[DFT-r2SCAN] Ca-Ag-Au compound CaAg₄Au₄ in I4/mmm: absorptive part ε_2 of the interband dielectric function averaged from 800 to 2500 nm = 28
[DFT-r2SCAN] InGa2 in I4/mmm: ω_p = 10.71 eV, r.m.s. Fermi speed = 15.5 ×10⁵ m/s, figure of merit ρ_0λ = 6.91 ×10⁻¹⁶ Ω m², minimum plasma frequency = 9.51 eV, maximum Drude plasma frequency = 11.26 eV, resistivity × MFP along the best axis = 6.33 ×10⁻¹⁶ Ω m²
[r2SCAN+rVV10] cesium rubidium strontium arsenide (CsRbSr₂As₂) in P4mm: ab-plane hole mass = 1.3 m₀, m*_h,∥c = 0.53 m₀
[DFT-r2SCAN] Y-Sc-Pd compound YSc₃Pd₂ in Pmc2₁: electronic DOS at the Fermi energy = 1.05 per eV per atom
[r2SCAN+rVV10 shifted to the HSE06 gap] CdAg₂SiSe₄ in I-42m: refractive index at 589 nm (E ⊥ c) = 2.78, real part of the refractive index for E ∥ c at 589 nm = 2.98
[DFT-r2SCAN] WMoRu6 in P-6m2: CIELAB lightness L* = 83, CIELAB a* = 1, b* coordinate in CIELAB colour space = -1, CIE 1976 a,b chroma = 1
[DFT-r2SCAN] radium technetium phosphide (RaTc₂P₂) in I4/mmm: real part ε_1 of the complex permittivity for 633 nm light = -0.75, imaginary part of the dielectric function at 633 nm = 12
[DFT-r2SCAN] Cs2CaH4 in I4/mmm: mean atoms-in-molecules (AIM) basin volume for Cs = 40.2 Å³, mean atoms-in-molecules (AIM) basin volume for Ca = 14.5 Å³, mean atoms-in-molecules (AIM) basin volume for H = 16.8 Å³
[DFT-r2SCAN] Mn-Ru compound Mn₅Ru₃ in Pmmm: net magnetic moment μ = 1.32 Bohr magnetons per atom
[DFT-r2SCAN] manganese iron phosphide (MnFeP₂) in Pmc2₁: average QTAIM charge of Mn = 0.70 e, average QTAIM charge of Fe = 0.43 e, average QTAIM charge of P = -0.57 e
[r2SCAN+rVV10] lanthanum indium gallium telluride (La₂InGaTe₅) in Cmc2₁: mean atomic volume = 31.8 Å³ per atom
[r2SCAN+U shifted to the HSE06 gap] iron zirconium fluoride (FeZrF₆) in P-1: refractive index at 589 nm in a direction 51° from the a axis = 1.49, refractive index at 589 nm in a direction 22° from the b axis = 1.51, refractive index at 589 nm at 44° to the c axis = 1.51
[r2SCAN shifted to the HSE06 gap] K₃LaP₂O₈ in P2₁/m: n(0) = 1.63, high-frequency dielectric constant ε_∞ = 2.67, index of refraction at 589 nm = 1.65, double refraction at long wavelengths = 0.008, birefringence Δn at 589 nm = 0.009, Abbe's number = 72
[DFT-r2SCAN] Ta-Nb-W compound Ta₆NbW₅ in Immm: elastic tensor component C44 = 57.3 GPa, elastic tensor component C55 = 78.1 GPa, elastic tensor component C66 = 60.6 GPa
[DFT-r2SCAN] Zn-Ga-Sn compound ZnGa₁₄Sn in P4/mmm: NN Ga–Ga separation = 2.81 Å, shortest Ga–Sn distance = 2.89 Å, shortest Zn–Ga distance = 2.89 Å
[r2SCAN shifted to the HSE06 gap] Al₂CaSiO₆ in Cc: n(0) = 1.69, high-frequency dielectric constant ε_∞ = 2.87, index of refraction at 589 nm = 1.71, double refraction at long wavelengths = 0.024, birefringence Δn at 589 nm = 0.026, Abbe's number = 72 [experiment: Al2CaSiO6 (clinopyroxene, C2/c): refractive index = 1.735 (at 589 nm, greatest principal value)]